DFT results

* B2 AlPt (Pm-3m, no. 221): SOGGA mean density of states in a window of roughly ±0.4 eV centred on E_F 0.339 states/eV per atom, G_VRH 36.85 GPa, Young's modulus E in the Hill approximation 104.4 GPa, stiffness matrix element C11 216.7 GPa, stiffness matrix element C12 205.4 GPa, stiffness matrix element C44 97.54 GPa
* tetragonal GaAl₅Sr (P4mm, no. 99): GGA-PBEsol mean density of states in a window of roughly ±0.4 eV centred on E_F 0.316 states/eV per atom
* rock-salt NbC (Fm-3m, no. 225): r²SCAN mean density of states in a window of roughly ±0.4 eV centred on E_F 0.354 states/eV per atom
* MgTi2Pd4Zn (R-3m), neutral Zn vacancy, 32-atom cell: LDA mean density of states in a window of roughly ±0.4 eV centred on E_F 0.884 states/eV per atom
* tetragonal Zn₃GeSb₄ (I-42m, no. 121), Ge_Zn⁰ (site 1 of 2), 32-atom host supercell: r²SCAN mean density of states in a window of roughly ±0.4 eV centred on E_F 0.386 states/eV per atom
* tetragonal Bi₂SnGa₂ (I4/mmm, no. 139), In_Sn, 1-in-5 replacement: LDA mean density of states in a window of roughly ±0.4 eV centred on E_F 0.526 states/eV per atom
* Ca2Cu3Zn (Fmmm), La substituting for Ca (next to 10 Cu and 2 Zn), 1 in 12: BEEF-vdW mean density of states in a window of roughly ±0.4 eV centred on E_F 0.508 states/eV per atom
* tetragonal Ti₅Se₄ (I4/m, no. 87), Na_Ti (7-fold site), 10% Na doping: r2SCAN+D3(BJ)-ATM mean density of states in a window of roughly ±0.4 eV centred on E_F 0.733 states/eV per atom
* Ba2Sr2Cu (P4/mmm), neutral Sr interstitial, 30-atom cell: HSE12s (remark: doubtful: the cell, or its vacuum, may be too small for this result) mean density of states in a window of roughly ±0.4 eV centred on E_F 1.124 states/eV per atom
* tetragonal Al₃Ru₂ (I4/mmm, no. 139), Pt_Al (next to 6 Al and 8 Ru), 6.67% Pt doping: r²SCAN mean density of states in a window of roughly ±0.4 eV centred on E_F 0.235 states/eV per atom
* rhombohedral CuGePSe (R3m, no. 160): LDA mean density of states in a window of roughly ±0.4 eV centred on E_F 0.219 states/eV per atom
* ScRu6P4 (P-6m2), neutral Ru-on-P antisite (6-fold site), 33-atom cell: GGA-PBEsol mean density of states in a window of roughly ±0.4 eV centred on E_F 0.482 states/eV per atom